DFT results

orthorhombic TiMoAl2 (space group Imm2) by r²SCAN+SOC -> calculated energy gap 0.0 eV
Hf3Pt2Ag3 (space group P-62m) by GGA-PBEsol -> calculated energy gap 0.0 eV